Computed values

According to r²SCAN, an O atom (bonded to 3 Ga; 3.80 Å from the defect) at interstitial H (charge +1; as a hydroxyl; nearest metals Zn at 2.5 Å, Zn at 2.5 Å, In at 2.6 Å, Zn at 2.7 Å and Ga at 3.1 Å) in amorphous InGaZnO4 (remark: not checked against measurements; a learned potential made the glass; includes a lasting rearrangement of the glass; without the cell's charged background, about 0.2 eV higher per unit of positive charge; with the core hole its sign may differ) has an initial-state O 1s binding-energy shift (relative to its element's mean in the defect-free film) of 0.39 eV and an initial-state O 1s binding-energy shift (relative to the same atom without the defect) of -0.06 eV.